Calculated properties

LDA run on MnFeHfSi2 [I-4m2] finished: ΔH_f = -0.6 eV per atom
r2SCAN run on Hg2Zn4S2Te3Se [Cm] finished: ΔH_f = -0.5 eV per atom
r2SCAN run on CsIBr6 [P-1], started as P-1 finished: ΔH_f = -0.8 eV per atom
r2SCAN run on InCu2Sn4 [R-3m] finished: ΔH_f = 0.1 eV per atom
r2SCAN run on In3GaAl2P6 [C222] finished: ΔH_f = -0.5 eV per atom
SevenNet-l3i5 (machine-learned potential) run on Tl2MnSiSe4 [I-42m] finished: ΔH_f = -0.5 eV per atom
MACE-MPA-0 (machine-learned potential) run on LiZrNiIn [P4_222] finished: ΔH_f = -0.2 eV per atom
PBEsol run on NiFe [Pm-3m] finished: ΔH_f = 0.1 eV per atom
MACE-MPA-0 (machine-learned potential) run on PdNi6Au2In3 [P3m1] finished: ΔH_f = 0.0 eV per atom
PET-OMat-S+D3(BJ) (machine-learned potential) run on Ga3TeSe2 [C2/m] finished: ΔH_f = -0.5 eV per atom
HSE06 run on SrAsP [Pna2_1] finished: ΔH_f = -0.7 eV per atom
MACE-MPA-0 (machine-learned potential) run on GdSc2ZnN [P4/mmm] finished: ΔH_f = -0.9 eV per atom
r2SCAN run on Tl2Ag2SeS [Ima2] finished: ΔH_f = -0.3 eV per atom
HSE06 run on Hf2O3 [C2/m] finished: ΔH_f = -2.9 eV per atom
AM05 run on Hf3TaCu4 [P4/mmm] (remark: doubtful: it includes the strain energy of another functional's geometry) finished: ΔH_f = 0.0 eV per atom
PBEsol run on SnPbSe2 [P4/mmm] finished: ΔH_f = -0.5 eV per atom